First-principles data

## Ge4SeS3 (space group P-1), Pb on Ge's site, an ordered alloy, on the 2i site with 3 S neighbours at a mean 2.44 Å
DD-RSH-CAM results
distance between Pb and its nearest neighbor S in the 0 charge state: 2.75 Å
Pb off-site displacement, q = 0: 0.24 Å